potassium magnesium gold selenide KMgAuSe₂ (P2/c, monoclinic) by r2SCAN meta-GGA -> average electronic part of the relative permittivity 4.610, long-wavelength index of refraction (isotropic average) 2.147
aluminium monoxycarbide (Al₂CO) (R3̄m, rhombohedral) by DFT (PBEsol) (remark: doubtful) -> average electronic part of the relative permittivity 6.087, lattice thermal conductivity at 300 K, averaged over x, y and z 15.20 W m-1 K-1, lattice thermal conductivity perpendicular to the c axis at 300 K 15.90 W m-1 K-1, c-axis lattice thermal conductivity at 300 K 13.81 W m-1 K-1, average lattice thermal conductivity of the isotopically pure crystal at 300 K 15.21 W m-1 K-1, long-wavelength index of refraction (isotropic average) 2.467 [lab value: Al2CO (hexagonal, P63mc): refractive index 2.11 (at 589 nm, in the basal plane)]
ordered Mg₀.₂₅Cd₀.₇₅S₀.₅Se₀.₅ (R3m, rhombohedral), P = 6 GPa by r²SCAN+D3(BJ)-ATM -> average electronic part of the relative permittivity 5.432, long-wavelength index of refraction (isotropic average) 2.331
Sr2PtO4 (Cmmm) by DFT (PBEsol) (remark: doubtful) -> average electronic part of the relative permittivity 4.317, long-wavelength index of refraction (isotropic average) 2.078
Rb₂PbSe₂O₈ (R3̄m, rhombohedral) by EV93 -> average electronic part of the relative permittivity 3.037, long-wavelength index of refraction (isotropic average) 1.743, birefringence (n_e − n_o) -0.091
GeSe2 (I-42d), +3% biaxial strain in the (110) plane by r²SCAN+D3(BJ)-ATM -> average electronic part of the relative permittivity 6.411, long-wavelength index of refraction (isotropic average) 2.532 [lab value: unstrained GeSe2 (phase not stated): refractive index 2.83 (at 589 nm, middle principal value)]
YScO4 (Cm), -1% biaxial strain in the (010) plane by SOGGA -> average electronic part of the relative permittivity 4.629, long-wavelength index of refraction (isotropic average) 2.152
cesium yttrium indium iodide CsYIn₂I₆ (R3, rhombohedral) by DFT (PBEsol) -> average electronic part of the relative permittivity 4.813, long-wavelength index of refraction (isotropic average) 2.194
potassium trifluorostannate(II) (KSnF₃) (P2₁/m, monoclinic) by DFT (PBEsol) -> average electronic part of the relative permittivity 2.702, long-wavelength index of refraction (isotropic average) 1.644
Cd₂AlPN₄ (Pmn2₁, orthorhombic) by DFT (PBEsol) (remark: doubtful) -> average electronic part of the relative permittivity 5.910, long-wavelength index of refraction (isotropic average) 2.431
ordered Ba₀.₂Sr₀.₆Ca₀.₂Te (Cm, monoclinic) by DFT (PBEsol) -> average electronic part of the relative permittivity 6.391, long-wavelength index of refraction (isotropic average) 2.528
HgMg3S4 (R3m) by DFT (PBEsol) (remark: doubtful) -> average electronic part of the relative permittivity 5.268, long-wavelength index of refraction (isotropic average) 2.295
silver aluminum tin sulfide AgAlSnS₄ (I4̄, tetragonal) by DFT (PBEsol) -> average electronic part of the relative permittivity 6.829, long-wavelength index of refraction (isotropic average) 2.613, birefringence (n_e − n_o) -0.040
barium hexafluorohafnate (BaHfF₆) (R3̄m, rhombohedral) by DFT (PBEsol) -> average electronic part of the relative permittivity 2.470, long-wavelength index of refraction (isotropic average) 1.571, birefringence (n_e − n_o) 0.032
GaAlBP₃ (Imm2, orthorhombic) by DFT (PBEsol) (remark: doubtful) -> average electronic part of the relative permittivity 10.33, long-wavelength index of refraction (isotropic average) 3.214
AuAlI4 (I-4) by LDA+U -> average electronic part of the relative permittivity 4.711, long-wavelength index of refraction (isotropic average) 2.171, birefringence (n_e − n_o) 0.074